tetragonal Be2GeSiN4 (I-4) by derived from a search for surface states (r²SCAN) (remark: may differ on a face or cut of like energy) => share of the crystal's semilocal gap that the face keeps 62 %
hexagonal Al3RhSc3Ge2 (P-62m) by r²SCAN+rVV10 => magnetic moment 0.0 μB/atom
ScSbS3 (R3m) by r²SCAN+rVV10 => shear modulus 24 GPa, Young's modulus 59 GPa
MgIn2 (I4/mmm) by r2SCAN => formation energy -0.1 eV/atom
monoclinic Ga4Se3S (Cm) by the study of doping limits (r²SCAN+rVV10, against HSE06's band edges) => p-type doping limit above the valence-band top -0.57 eV
monoclinic MnSnP2O8 (P21/m) by HSE06 => magnetic moment 0.0 μB/atom
trigonal VSrTeO6 (P-31c) by r2SCAN => shear modulus 45 GPa, Young's modulus 118 GPa
orthorhombic GaTi63 (Fmm2) by r2SCAN => density 4.64 g/cm³, energy above competing phases 26 meV/atom, cohesive energy 4.66 eV/atom, states at Fermi level 0.84 per eV per atom
(100)-oriented rock-salt AlN surface by r2SCAN => ionization potential 4.9 eV [experiment: AlN (P63mc): ionisation energy 9.5 eV (air-exposed epitaxial film, unchanged after sputter and anneal, synchrotron ARUPS)]
(010)-oriented orthorhombic ScGe surface (Cmcm) by PBEsol => work function 2.9 eV
orthorhombic CoMoP (Pnma) by r2SCAN => shear modulus 131 GPa, Young's modulus 338 GPa
(01-15)-oriented η-Hf3N2 surface by RPBE => adsorption energy of H by RPBE -1.219 eV
(101)-oriented tetragonal PtFe4 surface (I4/m) by r2SCAN => surface energy 2.3 J/m2
trigonal Bi2SbTe3 (P-3m1) by r²SCAN+rVV10 => density 7.44 g/cm³, energy above competing phases 8 meV/atom, cohesive energy 2.76 eV/atom, states at Fermi level 0.02 per eV per atom
orthorhombic SnCa7N6 (Ibam), osmium at the tin position by r²SCAN, against HSE06's band edges => defect's deepest level, from the nearer band edge 1.04 eV
Li2ZrN2 (P-3m1), neutral N vacancy by r2SCAN => change of the net moment by a vacancy 0.00 μB
tetragonal Zn2HgMgS4 (I-42m) by HSE06 => complexity factor of the holes in HSE06 1.7, hole mass in HSE06, in the lightest direction 0.85 mₑ, hole mass in HSE06, in the heaviest direction 1.11 mₑ, least vertical distance from the holes' band to the next, near its edge, in HSE06 0.03 eV, assured complexity factor of the holes in HSE06 1.7, assured density-of-states mass of the holes in HSE06 1.33 mₑ
(112)-oriented tetragonal Ga2Mn5Si surface (I4/mmm) by r2SCAN => surface energy 1.6 J/m2
orthorhombic Ni5Cr (Cmmm) by r²SCAN+rVV10 => elongation of the equilibrium shape 1.01, flatness of the equilibrium shape 1, mean surface energy of the equilibrium shape 2.73 J/m², formation energy of a 5 nm particle 0.261 eV per atom, sphericity of the equilibrium shape 0.94
rhombohedral Zr4C3N (R-3m) by r2SCAN => shear modulus 181 GPa, Young's modulus 433 GPa
rhombohedral SnMgO3 (R3c) by r²SCAN+rVV10, averaged at 300 K => mean hole mass 2.96 mₑ
tetragonal Mo3B2 (P4/mbm) by r2SCAN => shear modulus 186 GPa, Young's modulus 467 GPa
tetragonal ScLaSb (I4/mmm) by PBEsol => volume 28 Å³/atom
tetragonal Ti5CaBa4O15 (P4/mmm) by r²SCAN+U => volume 13 Å³/atom